First-principles data

Calculations on the As-Mg pair (As_Si–Mg_Si) in 4H-SiC (space group P63mc) (4H polytype, charge +1, Cs symmetry, local vibrational mode: the 4th highest of 4, mostly of atoms other than the defect's Mg, in a phonon gap) with r2SCAN yield a fraction of the mode's kinetic energy on a C atom 2.12 Å from the defect's Mg atom of 0.57, a mode kinetic energy fraction on the top contributor of 3 nearby Si atoms of 0.08, a fraction of the mode's kinetic energy on a nearby Si atom (2nd largest contribution among 3 such atoms) of 0.07, a fraction of the mode's kinetic energy on a nearby Si atom (3rd largest contribution among 3 such atoms) of 0.07 and a kinetic energy distribution (KED) fraction for the Mg atom in the defect of 0.03.

Calculations on the Al-Si pair (Al_Hf–Si_Hf) in HfO2 (space group Pca21) (charge -3, C1 symmetry, local vibrational mode: the highest of 2, mainly a stretch of O-Si) with r2SCAN yield a fraction of the mode's kinetic energy on one O atom 1.68 Å from the defect Si atom of 0.61, a kinetic energy distribution (KED) fraction for the Si atom in the defect of 0.18 and a fraction of the mode's kinetic energy on one O atom 1.71 Å from the defect Si atom of 0.03.

With r2SCAN, we obtain for the Au-H pair (Au_Si–H_i) in diamond cubic Si (space group Fd-3m) (charge -2, C3v symmetry, local vibrational mode: the only one, mainly a stretch of Au-H) a kinetic energy distribution (KED) fraction for the H atom in the defect of 1 and an angular deviation from ⟨111⟩ of the motion of the hydrogen atom in the defect of 1 deg.

Calculations on the Sc-H pair (Sc_Ga–H_i) in hexagonal GaN (charge +1, Cs symmetry, local vibrational mode: the 3rd highest of 5, a bend or wag of H across its bond to N) with r2SCAN yield a kinetic energy distribution (KED) fraction for the H atom in the defect of 0.96 and an angle between the c axis and the displacement of the defect H atom of 89 deg.

With r2SCAN, we obtain for the C-N pair (C_Si–N_O) in quartz (SiO2) (space group P3221) (charge 0, C1 symmetry, local vibrational mode: the 4th highest of 4, in a phonon gap) (remark: may lie within the host's longitudinal optical band) a normalised kinetic energy distribution (KED) weight of the Si atom contributing less to the mode out of 2 nearby of 0.04, a proportion of the vibrational mode's kinetic energy carried by an O neighbour 1.40 Å away from the C of the defect (3rd greatest share of 3 such neighbours) of 0.02 and an angle between the c axis and the displacement of the defect C atom of 49 deg.